Formula	Symmetry	Case	Theory	Remark	m_e* [m₀]
Bi3SbTe6	-	sheet, -3% biaxial strain in its plane	PBEsol	-	0.10
Zr2HfSiO8	Pm, no. 6	-	r²SCAN	-	0.77
Al2GaN2P	P2_1, no. 4	+3% uniaxial deformation along [100]	GLLB-SC	-	0.27
Al2BiLaO6	I-42m, no. 121	-	r²SCAN	-	0.31
strontium aluminum niobate	P4/mmm, no. 123	fixed Sr2ScNbO6 cell	r²SCAN	doubtful	0.46
MgCdZnO3	Cm	+1.5% biaxial strain in the (001) plane, other dimensions held	r²SCAN	-	0.22
Sn2Ge2Se5S3	-	2D sheet, biaxially strained in plane by +2.4%	LDA	-	0.38
Sn3ZrS8	R-3m, no. 166	-	PBEsol	-	0.43